DFT results

crystal  symmetry  case  theory  remark  defect formation energy [eV]
CaSbSc  P4/nmm, tetragonal  neutral V_{Sb} center, relative to the pure elements, supercell of 24 atoms  HSE06 hybrid DFT  doubtful: it includes the strain energy of another functional's geometry  3.94